Computed values

Pt3Se2S4, 2D form | PBE | electron affinity 4.5 eV